Relaxed structures from a DFT study of the reaction O-H* + O-TiCl3* → (O)2TiCl2* + HCl (later ligand exchange; following O-H* + TiCl4 → O-TiCl3* + HCl; the grafted Ti is bonded to one O and two OH of the surface) on hydroxylated hexagonal La2O3(0001), with 10.0 OH per nm²

They can include metastable forms and reference structures, such as a clean host or a free molecule. Learned potentials proposed many of the starting structures, and made any amorphous part.

A slab (Cl3H11La36O60Ti), relaxed in r2SCAN+rVV10 with the first 45 atoms held:
111
Lattice="11.7859 0 0 -5.893 10.2069 0 0 0 27.5" pbc="T T F"
O 1.963 1.134 6
O 5.891 1.134 6
O 9.82 1.134 6
O -0.001 4.536 6
O 3.927 4.536 6
O 7.856 4.536 6
O -1.966 7.938 6
O 1.963 7.938 6
O 5.891 7.938 6
La -0.001 2.267 6.603
La 3.928 2.267 6.603
La 7.856 2.267 6.603
La -1.965 5.67 6.603
La 1.963 5.67 6.603
La 5.892 5.67 6.603
La -3.93 9.072 6.603
La -0.001 9.072 6.603
La 3.928 9.072 6.603
O 3.926 0 8.106
O 7.855 0 8.106
O 11.784 0 8.106
O 1.962 3.402 8.106
O 5.891 3.402 8.106
O 9.82 3.402 8.106
O -0.002 6.805 8.106
O 3.926 6.805 8.106
O 7.855 6.805 8.106
La 1.96 1.131 9.585
La 5.888 1.131 9.585
La 9.817 1.131 9.585
La -0.005 4.533 9.585
La 3.924 4.533 9.585
La 7.853 4.533 9.585
La -1.969 7.936 9.585
La 1.96 7.936 9.585
La 5.888 7.936 9.585
O -0.004 2.265 10.241
O 3.924 2.265 10.241
O 7.853 2.265 10.241
O -1.968 5.668 10.241
O 1.96 5.668 10.241
O 5.889 5.668 10.241
O -3.933 9.07 10.241
O -0.004 9.07 10.241
O 3.924 9.07 10.241
O 1.895 1.132 12.022
O 5.877 1.078 12.011
O 7.76 4.561 12.045
O 5.884 7.916 11.961
O 9.884 1.209 12.061
O 3.953 4.573 12.14
O 1.952 7.921 12.092
O -1.885 7.873 12.213
O 0.019 4.536 12.263
La 0.041 9.104 12.639
La 3.881 2.208 12.695
La 7.84 2.238 12.706
La -2.064 5.579 12.715
La 5.886 5.762 12.74
La -3.982 9.067 12.735
La 3.99 9.131 12.744
La 0.029 2.218 12.827
La 2.04 5.681 12.777
O 5.775 2.823 14.239
O 6.011 9.85 14.165
O -4.022 7.063 14.295
O 4.027 7.302 14.278
O 3.683 0.153 14.409
O 8.108 0.383 14.423
O 2.426 3.093 14.368
O 9.068 3.338 14.423
H 5.918 3.669 14.731
O -1.573 5.811 15.021
O 0.16 8.716 14.974
O 1.793 5.789 15.172
O 5.885 5.228 15.324
O -0.147 2.297 15.377
La -1.93 7.987 15.58
La 5.798 7.799 15.698
La 5.856 0.815 15.756
La 1.9 1.269 15.811
La 9.54 1.477 15.927
La 3.703 4.502 15.906
La 8.111 4.836 15.883
La 2.083 7.964 16.071
La 0.04 4.596 16.155
O -4.037 9.094 16.607
O 7.349 2.59 16.724
O 4.219 9.439 16.74
O 4.153 2.192 16.799
O 3.86 6.56 17.193
O 0.064 6.887 17.226
O 1.863 3.59 17.353
O -1.935 3.744 17.42
O 1.331 9.949 17.432
O -3.184 6.889 17.549
O -1.753 9.479 17.602
H 3.932 1.99 17.717
H 7.315 2.501 17.682
H 4.416 9.272 17.673
H 4.182 6.694 18.091
H -0.137 7.093 18.146
H 1.959 3.241 18.245
H -2.701 6.469 18.275
Ti -3.532 8.802 18.277
H -1.063 9.323 18.26
H -2.007 3.681 18.377
H 1.532 10.059 18.364
Cl 1.774 0.815 18.948
Cl 6.111 8 18.991
Cl -2.26 8.037 20.139

A slab (Cl3H11La36O60Ti), relaxed in r2SCAN+rVV10 with the first 45 atoms held:
111
Lattice="11.7859 0 0 -5.893 10.2069 0 0 0 27.5" pbc="T T F"
O 1.963 1.134 6
O 5.892 1.134 6
O 9.82 1.134 6
O -0.001 4.536 6
O 3.927 4.536 6
O 7.856 4.536 6
O -1.966 7.938 6
O 1.963 7.938 6
O 5.892 7.938 6
La -0.001 2.267 6.603
La 3.928 2.267 6.603
La 7.856 2.267 6.603
La -1.965 5.67 6.603
La 1.963 5.67 6.603
La 5.892 5.67 6.603
La -3.93 9.072 6.603
La -0.001 9.072 6.603
La 3.928 9.072 6.603
O 3.926 0 8.106
O 7.855 0 8.106
O 11.784 0 8.106
O 1.962 3.402 8.106
O 5.891 3.402 8.106
O 9.82 3.402 8.106
O -0.002 6.805 8.106
O 3.926 6.805 8.106
O 7.855 6.805 8.106
La 1.96 1.131 9.585
La 5.888 1.131 9.585
La 9.817 1.131 9.585
La -0.005 4.533 9.585
La 3.924 4.533 9.585
La 7.853 4.533 9.585
La -1.969 7.936 9.585
La 1.96 7.936 9.585
La 5.888 7.936 9.585
O -0.004 2.265 10.241
O 3.924 2.265 10.241
O 7.853 2.265 10.241
O -1.968 5.668 10.241
O 1.96 5.668 10.241
O 5.889 5.668 10.241
O -3.933 9.07 10.241
O -0.004 9.07 10.241
O 3.924 9.07 10.241
O 1.893 1.131 12.023
O 5.875 1.079 12.011
O 7.761 4.562 12.044
O 5.885 7.916 11.958
O 9.883 1.208 12.061
O 3.953 4.571 12.137
O 1.951 7.921 12.092
O -1.885 7.876 12.214
O 0.02 4.536 12.263
La 0.042 9.104 12.639
La 3.88 2.208 12.695
La 7.84 2.24 12.705
La -2.063 5.58 12.714
La 5.884 5.762 12.741
La -3.984 9.066 12.735
La 3.99 9.129 12.743
La 0.029 2.22 12.825
La 2.044 5.682 12.778
O 5.774 2.826 14.237
O 6.003 9.843 14.166
O -4.024 7.062 14.294
O 4.036 7.282 14.261
O 3.681 0.154 14.412
O 8.103 0.385 14.421
O 2.425 3.095 14.366
O 9.071 3.336 14.423
H 5.919 3.67 14.733
O -1.574 5.812 15.021
O 0.156 8.716 14.976
O 1.791 5.791 15.173
O 5.888 5.226 15.334
O -0.144 2.292 15.375
La -1.935 7.988 15.578
La 5.794 7.797 15.695
La 5.856 0.815 15.753
La 1.904 1.27 15.814
La 9.543 1.473 15.922
La 3.703 4.504 15.903
La 8.113 4.835 15.885
La 0.039 4.592 16.15
La 2.071 7.96 16.083
O -4.042 9.093 16.606
O 7.356 2.583 16.726
O 4.205 9.433 16.74
O 4.157 2.196 16.8
O 3.856 6.558 17.193
O 0.062 6.882 17.229
O 1.863 3.588 17.349
O -1.932 3.748 17.42
O 1.306 9.934 17.44
O -3.187 6.889 17.549
O -1.76 9.48 17.599
H 3.935 1.996 17.718
H 7.31 2.504 17.685
H 4.41 9.265 17.671
H 4.186 6.693 18.088
H -0.139 7.094 18.147
H 1.956 3.244 18.243
H -2.702 6.469 18.274
Ti -3.536 8.802 18.276
H -1.064 9.333 18.252
H -2.003 3.678 18.377
H 1.528 10.071 18.363
Cl 1.768 0.816 18.945
Cl 6.105 7.999 18.988
Cl -2.274 8.041 20.143

A slab (Cl3H11La36O60Ti), relaxed in r2SCAN+rVV10 with the first 45 atoms held:
111
Lattice="11.7859 0 0 -5.893 10.2069 0 0 0 27.5" pbc="T T F"
O 1.963 1.134 6
O 5.891 1.134 6
O 9.82 1.134 6
O -0.001 4.536 6
O 3.927 4.536 6
O 7.856 4.536 6
O -1.966 7.938 6
O 1.963 7.938 6
O 5.891 7.938 6
La -0.001 2.267 6.603
La 3.928 2.267 6.603
La 7.856 2.267 6.603
La -1.965 5.67 6.603
La 1.963 5.67 6.603
La 5.892 5.67 6.603
La -3.93 9.072 6.603
La -0.001 9.072 6.603
La 3.928 9.072 6.603
O 3.926 0 8.106
O 7.855 0 8.106
O 11.784 0 8.106
O 1.962 3.402 8.106
O 5.891 3.402 8.106
O 9.82 3.402 8.106
O -0.002 6.805 8.106
O 3.926 6.805 8.106
O 7.855 6.805 8.106
La 1.96 1.131 9.585
La 5.888 1.131 9.585
La 9.817 1.131 9.585
La -0.005 4.533 9.585
La 3.924 4.533 9.585
La 7.853 4.533 9.585
La -1.969 7.936 9.585
La 1.96 7.936 9.585
La 5.888 7.936 9.585
O -0.004 2.265 10.241
O 3.924 2.265 10.241
O 7.853 2.265 10.241
O -1.968 5.668 10.241
O 1.96 5.668 10.241
O 5.889 5.668 10.241
O -3.933 9.07 10.241
O -0.004 9.07 10.241
O 3.924 9.07 10.241
O 5.901 1.078 12.011
O 9.883 1.133 12.025
O 4.016 4.561 12.046
O 5.891 7.916 11.957
O 1.894 1.207 12.06
O 7.824 4.571 12.135
O -1.96 7.921 12.093
O 1.878 7.877 12.213
O -0.027 4.537 12.263
La -0.05 9.104 12.64
La 3.936 2.239 12.704
La 7.895 2.21 12.695
La 2.056 5.581 12.714
La 5.893 5.763 12.742
La -3.998 9.125 12.744
La 3.977 9.068 12.735
La -0.036 2.22 12.824
La -2.052 5.68 12.778
O 5.997 2.826 14.236
O 5.78 9.842 14.166
O 4.016 7.065 14.294
O -4.053 7.274 14.26
O 8.094 0.161 14.413
O 3.67 0.379 14.423
O 9.345 3.104 14.367
O 2.7 3.335 14.419
H 5.855 3.669 14.734
O 1.569 5.812 15.021
O -0.163 8.717 14.976
O -1.797 5.798 15.172
O 5.884 5.226 15.337
O 0.128 2.297 15.371
La 1.927 7.988 15.581
La 5.981 7.8 15.697
La 5.92 0.817 15.755
La 9.864 1.279 15.815
La 2.224 1.474 15.916
La 8.072 4.514 15.902
La 3.662 4.831 15.884
La -0.05 4.596 16.149
La -2.077 7.966 16.085
O 4.035 9.101 16.606
O 4.413 2.576 16.724
O -4.206 9.433 16.742
O 7.615 2.204 16.799
O 7.922 6.564 17.195
O -0.061 6.884 17.226
O -1.875 3.593 17.347
O 1.92 3.739 17.418
O -1.295 9.925 17.45
O 3.191 6.892 17.546
O 1.752 9.483 17.598
H 7.833 2.006 17.719
H 4.449 2.498 17.684
H -4.42 9.265 17.671
H 7.593 6.701 18.091
H 0.142 7.097 18.144
H 9.815 3.249 18.24
H 1.049 9.338 18.245
H 2.711 6.473 18.275
Ti 3.529 8.81 18.276
H 1.982 3.676 18.375
H -1.548 10.07 18.364
Cl 10 0.825 18.947
Cl 5.677 8.017 18.992
Cl 2.265 8.035 20.137

A slab (Cl2H10La36O60Ti), relaxed in r2SCAN+rVV10 with the first 45 atoms held:
109
Lattice="11.7859 0 0 -5.893 10.2069 0 0 0 27.5" pbc="T T F"
O 1.963 1.134 6
O 5.891 1.134 6
O 9.82 1.134 6
O -0.001 4.536 6
O 3.927 4.536 6
O 7.856 4.536 6
O -1.966 7.938 6
O 1.963 7.938 6
O 5.891 7.938 6
La -0.001 2.267 6.603
La 3.928 2.267 6.603
La 7.856 2.267 6.603
La -1.965 5.67 6.603
La 1.963 5.67 6.603
La 5.892 5.67 6.603
La -3.93 9.072 6.603
La -0.001 9.072 6.603
La 3.928 9.072 6.603
O 3.926 0 8.106
O 7.855 0 8.106
O 11.784 0 8.106
O 1.962 3.402 8.106
O 5.891 3.402 8.106
O 9.82 3.402 8.106
O -0.002 6.805 8.106
O 3.926 6.805 8.106
O 7.855 6.805 8.106
La 1.96 1.131 9.585
La 5.888 1.131 9.585
La 9.817 1.131 9.585
La -0.005 4.533 9.585
La 3.924 4.533 9.585
La 7.853 4.533 9.585
La -1.969 7.936 9.585
La 1.96 7.936 9.585
La 5.888 7.936 9.585
O -0.004 2.265 10.241
O 3.924 2.265 10.241
O 7.853 2.265 10.241
O -1.968 5.668 10.241
O 1.96 5.668 10.241
O 5.889 5.668 10.241
O -3.933 9.07 10.241
O -0.004 9.07 10.241
O 3.924 9.07 10.241
O 5.892 1.059 12.034
O 9.873 1.141 12.04
O 1.896 1.202 12.043
O 3.989 4.572 12.048
O 5.893 7.919 11.96
O 7.825 4.566 12.103
O -1.94 7.914 12.089
O 1.907 7.88 12.142
O -0.024 4.56 12.323
La -0.015 9.07 12.632
La 3.914 2.25 12.678
La 7.886 2.222 12.682
La 5.892 5.758 12.715
La -3.99 9.124 12.732
La -0.025 2.213 12.827
La 2.058 5.62 12.753
La -2.072 5.686 12.798
La 3.975 9.066 12.754
O 5.832 9.894 14.117
O 5.935 2.858 14.168
O -3.994 7.261 14.242
O 4.034 7.058 14.265
O 3.67 0.354 14.443
O 9.265 3.129 14.39
O 2.63 3.32 14.381
O 8.069 0.146 14.466
H 5.898 3.728 14.658
O -0.113 8.658 14.968
O 1.662 5.872 15.148
O -1.786 5.793 15.215
O 5.942 5.19 15.254
O 0.087 2.333 15.371
La 5.853 0.845 15.598
La 5.976 7.768 15.646
La 9.834 1.292 15.827
La 3.719 4.783 15.849
La 1.897 8.008 15.833
La 2.157 1.469 15.898
La 8.087 4.517 15.95
La -2.076 7.978 16.075
La -0.025 4.613 16.172
O 4.088 9.158 16.562
O 4.384 2.536 16.69
O 7.577 2.102 16.807
O -4.24 9.43 16.766
O 7.841 6.597 17.215
O -0.099 6.897 17.257
O -1.878 3.577 17.364
O 1.922 3.696 17.389
O -1.189 9.922 17.4
O 4.292 6.743 17.493
H 4.421 2.312 17.626
H 7.761 2.002 17.75
H -4.347 9.273 17.714
H 7.584 6.788 18.125
H 0.25 7.21 18.1
H 4.788 6.356 18.227
H 9.869 3.211 18.253
H 2.076 3.663 18.337
O 2.194 8.392 18.279
Ti 3.869 8.689 18.27
H -0.873 9.788 18.298
Cl 9.881 0.795 18.943
Cl 5.769 8.117 19.637

A slab (Cl2H10La36O60Ti), relaxed in r2SCAN+rVV10 with the first 45 atoms held:
109
Lattice="11.7859 0 0 -5.893 10.2069 0 0 0 27.5" pbc="T T F"
O 1.963 1.134 6
O 5.891 1.134 6
O 9.82 1.134 6
O -0.001 4.536 6
O 3.927 4.536 6
O 7.856 4.536 6
O -1.966 7.938 6
O 1.963 7.938 6
O 5.891 7.938 6
La -0.001 2.267 6.603
La 3.928 2.267 6.603
La 7.856 2.267 6.603
La -1.965 5.67 6.603
La 1.963 5.67 6.603
La 5.892 5.67 6.603
La -3.93 9.072 6.603
La -0.001 9.072 6.603
La 3.928 9.072 6.603
O 3.926 0 8.106
O 7.855 0 8.106
O 11.784 0 8.106
O 1.962 3.402 8.106
O 5.891 3.402 8.106
O 9.82 3.402 8.106
O -0.002 6.805 8.106
O 3.926 6.805 8.106
O 7.855 6.805 8.106
La 1.96 1.131 9.585
La 5.888 1.131 9.585
La 9.817 1.131 9.585
La -0.005 4.533 9.585
La 3.924 4.533 9.585
La 7.853 4.533 9.585
La -1.969 7.936 9.585
La 1.96 7.936 9.585
La 5.888 7.936 9.585
O -0.004 2.265 10.241
O 3.924 2.265 10.241
O 7.853 2.265 10.241
O -1.968 5.668 10.241
O 1.96 5.668 10.241
O 5.889 5.668 10.241
O -3.933 9.07 10.241
O -0.004 9.07 10.241
O 3.924 9.07 10.241
O 5.901 7.915 11.943
O 5.893 1.067 12.022
O 1.907 1.208 12.047
O 9.872 1.156 12.015
O 4.001 4.566 12.036
O 7.815 4.569 12.111
O -1.954 7.904 12.098
O -0.028 4.542 12.288
O 1.882 7.879 12.266
La -0.06 9.088 12.648
La 7.883 2.218 12.693
La 3.927 2.252 12.698
La 2.049 5.564 12.747
La 5.887 5.76 12.729
La -3.996 9.129 12.735
La 4.015 9.097 12.698
La -0.024 2.199 12.841
La -2.066 5.662 12.795
O 5.837 9.941 14.05
O 5.963 2.843 14.212
O 4.048 7.091 14.225
O -4.063 7.253 14.245
O 8.086 0.161 14.424
O 3.701 0.359 14.432
O 9.276 3.141 14.381
O 2.652 3.34 14.397
H 5.837 3.688 14.715
O -0.114 8.642 15.01
O 1.59 5.862 15.113
O -1.815 5.794 15.2
O 5.873 5.214 15.334
O 0.088 2.358 15.392
La 2.073 8.055 15.449
La 5.855 0.813 15.678
La 5.969 7.745 15.684
La 9.839 1.339 15.865
La 2.175 1.489 15.904
La 8.047 4.507 15.942
La 3.66 4.818 15.965
La -2.106 7.98 16.064
La -0.062 4.637 16.199
O 4.121 9.215 16.523
O 4.378 2.553 16.71
O -4.258 9.428 16.682
O 7.56 2.148 16.801
O 7.857 6.593 17.208
O -1.901 3.589 17.383
O 1.872 3.659 17.418
O 3.635 6.863 17.373
O -1.381 9.974 17.404
O -0.313 6.859 17.518
H 4.406 2.313 17.644
H -4.353 9.292 17.636
H 7.789 1.947 17.722
O 1.749 8.729 17.926
H 1.051 8.031 17.985
H 7.532 6.75 18.102
Ti 3.651 8.496 18.076
H 9.787 3.161 18.241
H -0.941 9.771 18.236
H 2.037 3.646 18.365
H -0.59 6.687 18.425
Cl 9.593 0.753 18.921
Cl 5.671 8.131 19.246

A slab (Cl2H10La36O60Ti), relaxed in r2SCAN+rVV10 with the first 45 atoms held:
109
Lattice="11.7859 0 0 -5.893 10.2069 0 0 0 27.5" pbc="T T F"
O 1.963 1.134 6
O 5.892 1.134 6
O 9.82 1.134 6
O -0.001 4.536 6
O 3.927 4.536 6
O 7.856 4.536 6
O -1.966 7.938 6
O 1.963 7.938 6
O 5.892 7.938 6
La -0.001 2.267 6.603
La 3.928 2.267 6.603
La 7.856 2.267 6.603
La -1.965 5.67 6.603
La 1.963 5.67 6.603
La 5.892 5.67 6.603
La -3.93 9.072 6.603
La -0.001 9.072 6.603
La 3.928 9.072 6.603
O 3.926 0 8.106
O 7.855 0 8.106
O 11.784 0 8.106
O 1.962 3.402 8.106
O 5.891 3.402 8.106
O 9.82 3.402 8.106
O -0.002 6.805 8.106
O 3.926 6.805 8.106
O 7.855 6.805 8.106
La 1.96 1.131 9.585
La 5.888 1.131 9.585
La 9.817 1.131 9.585
La -0.005 4.533 9.585
La 3.924 4.533 9.585
La 7.853 4.533 9.585
La -1.969 7.936 9.585
La 1.96 7.936 9.585
La 5.888 7.936 9.585
O -0.004 2.265 10.241
O 3.924 2.265 10.241
O 7.853 2.265 10.241
O -1.968 5.668 10.241
O 1.96 5.668 10.241
O 5.889 5.668 10.241
O -3.933 9.07 10.241
O -0.004 9.07 10.241
O 3.924 9.07 10.241
O 5.923 1.111 11.995
O 9.837 1.132 11.963
O 7.817 4.531 12.048
O 3.999 4.552 12.032
O 5.886 7.941 11.951
O 1.926 1.133 12.083
O 1.855 7.898 12.229
O -1.947 7.96 12.18
O 0.013 4.556 12.459
La 3.91 9.052 12.627
La -0.041 2.181 12.743
La 7.899 2.24 12.711
La 3.949 2.255 12.748
La -4.001 9.053 12.725
La -0.051 9.171 12.707
La 2.108 5.604 12.773
La -2.112 5.66 12.791
La 5.912 5.742 12.755
O 7.74 6.894 14.025
O 5.561 10.05 13.95
O 4.092 7.059 14.194
O 6.021 2.901 14.265
O 9.432 3.264 14.348
O 8.087 0.242 14.408
O 4.042 0.435 14.387
O 2.657 3.372 14.472
H -5.517 10.051 14.643
H 5.897 3.697 14.84
O 1.636 5.936 15.136
O -0.02 8.699 15.141
O 0.178 2.132 15.181
O -1.683 5.924 15.217
O -4.23 9.412 15.405
La 2.166 8.124 15.513
O 5.911 5.228 15.556
La 0.02 4.395 15.667
La -2.219 8.156 15.705
La 5.944 0.849 15.816
La 5.989 7.674 15.768
La 9.892 1.308 15.887
La 8.177 4.637 15.944
La 2.264 1.419 16.03
La 3.639 4.816 16.06
O 4.215 9.222 16.473
O 7.69 2.3 16.814
O 4.443 2.59 16.849
O -3.751 6.802 17.14
O -1.684 3.625 17.257
O 1.774 3.734 17.295
O -1.765 9.989 17.29
O 3.425 6.895 17.432
O 2.017 9.439 17.659
H 7.835 2.239 17.765
H 4.417 2.473 17.805
H 7.622 7.007 17.989
Ti 3.852 8.44 18.132
Cl 0.215 1.011 18.223
H -1.432 3.371 18.15
H 1.503 3.474 18.181
H -1.821 9.959 18.249
O 5.733 8.075 18.346
H 1.494 9.39 18.468
H 6.166 8.915 18.583
Cl 3.26 8.809 20.331

A slab (Cl2H10La36O60Ti), relaxed in r2SCAN+rVV10 with the first 45 atoms held:
109
Lattice="11.7859 0 0 -5.893 10.2069 0 0 0 27.5" pbc="T T F"
O 1.963 1.134 6
O 5.891 1.134 6
O 9.82 1.134 6
O -0.001 4.536 6
O 3.927 4.536 6
O 7.856 4.536 6
O -1.966 7.938 6
O 1.963 7.938 6
O 5.891 7.938 6
La -0.001 2.267 6.603
La 3.928 2.267 6.603
La 7.856 2.267 6.603
La -1.965 5.67 6.603
La 1.963 5.67 6.603
La 5.892 5.67 6.603
La -3.93 9.072 6.603
La -0.001 9.072 6.603
La 3.928 9.072 6.603
O 3.926 0 8.106
O 7.855 0 8.106
O 11.784 0 8.106
O 1.962 3.402 8.106
O 5.891 3.402 8.106
O 9.82 3.402 8.106
O -0.002 6.805 8.106
O 3.926 6.805 8.106
O 7.855 6.805 8.106
La 1.96 1.131 9.585
La 5.888 1.131 9.585
La 9.817 1.131 9.585
La -0.005 4.533 9.585
La 3.924 4.533 9.585
La 7.853 4.533 9.585
La -1.969 7.936 9.585
La 1.96 7.936 9.585
La 5.888 7.936 9.585
O -0.004 2.265 10.241
O 3.924 2.265 10.241
O 7.853 2.265 10.241
O -1.968 5.668 10.241
O 1.96 5.668 10.241
O 5.889 5.668 10.241
O -3.933 9.07 10.241
O -0.004 9.07 10.241
O 3.924 9.07 10.241
O 5.884 7.915 11.944
O 5.9 1.064 12.047
O 9.874 1.139 12.045
O 3.988 4.575 12.041
O 1.896 1.202 12.052
O 7.819 4.556 12.087
O -1.939 7.909 12.085
O 1.908 7.889 12.166
O -0.02 4.557 12.329
La -0.028 9.069 12.634
La 7.891 2.231 12.683
La 3.917 2.261 12.682
La 5.903 5.755 12.72
La -3.984 9.106 12.728
La 3.992 9.066 12.748
La -0.03 2.221 12.818
La 2.063 5.612 12.757
La -2.085 5.684 12.799
O 5.906 9.827 14.133
O 5.952 2.898 14.166
O -4.064 7.144 14.152
O 4.024 7.132 14.29
O 3.699 0.37 14.414
O 9.261 3.159 14.383
O 2.633 3.338 14.399
O 8.101 0.142 14.531
H 5.855 3.745 14.683
O -0.089 8.656 14.973
O 1.663 5.874 15.129
O -1.782 5.824 15.204
O 0.046 2.306 15.339
O 5.874 5.21 15.324
La 5.854 0.857 15.586
La 6.002 7.773 15.628
La 2.128 1.461 15.836
La 1.956 8.007 15.763
La 9.791 1.327 15.9
La 8.061 4.541 15.923
La 3.689 4.801 15.962
La -0.038 4.596 16.125
La -1.988 7.956 16.155
O 4.213 9.226 16.636
O 4.328 2.469 16.713
O 7.516 2.192 16.8
O -4.073 9.415 16.758
O 7.885 6.595 17.198
O -1.88 3.566 17.343
O -0.077 6.817 17.261
O 1.861 3.64 17.389
O -0.872 9.815 17.45
O 3.925 6.828 17.468
H 7.725 2.044 17.732
H 4.425 2.379 17.667
H -4.344 9.246 17.672
H 7.562 6.781 18.088
H 0.291 7.201 18.065
H 9.822 3.218 18.238
Ti 3.947 8.436 18.199
H 1.941 3.611 18.347
O 2.035 8.467 18.348
H -1.149 10.06 18.335
H 1.699 9.309 18.681
Cl 9.51 0.771 18.992
Cl 5.968 8.317 19.368
